Simulation summary

Crystal; Space group; Case; Functional; Remark; Result
tetragonal BeZnS2; P-4m2; point defect P_S, 1 in every 16 substituted; r2SCAN meta-GGA; -; "net spin moment of the cell 1 μB; largest spin moment on one atom 0.291 μB"
monoclinic Zr3PTe14; Cm; middle dopant–dopant configuration; HSE06+D3(BJ); doubtful: it includes the strain energy of another functional's geometry; interaction energy of the pair (negative for attraction) -0.095 eV
monoclinic Cs2CaCd2Te4; C2/m; neutral point defect Cd_i, 36-atom supercell, referenced to the pure elements; DFT-LDA; doubtful: it includes the strain energy of another functional's geometry; formation energy 1.02 eV
tetragonal NiIn3; P42/mnm; point defect Cd_In (6-fold site), 1 in every 24 substituted; PET-OMat-S (machine-learned potential); -; substitution energy -0.14 eV
CdI2-type SiS2; P-3m1; -; rVV10; -; "elastic constant C44 9.61 GPa; Poisson's ratio (Hill average) 0.234"
TiRu5Al4; P4/mmm; (110) surface, 8.5 Å film; HISS; -; work function 4.76 eV
tetragonal Cd2SnPbP4; I-4; -; optB88-vdW; -; bulk modulus 51 GPa
monoclinic Si2CGe (100); C2; 17.2 Å thick layer; HSE06 hybrid DFT; -; ionization energy 5.32 eV
orthorhombic Sr2Ni3 (100); Immm; 6.3 Å thick layer; HSE06 hybrid DFT; -; calculated band gap 0.00 eV
Sr2AuSb; Fm-3m; (110) surface, 8.2 Å film; DFT (PBEsol); -; surface energy 0.58 J/m2
tetragonal Ti4V2C3N3; P4mm; neutral point defect Va_Ti (site 2 of 4), 48-atom supercell, referenced to the pure elements; DFT (PBEsol); -; formation energy 6.55 eV
NbW3Mo2; Imma; (001) surface, 9.0 Å film; DFT (PBEsol); -; density of states within about 0.2 eV of the Fermi level 0.687 states/eV per atom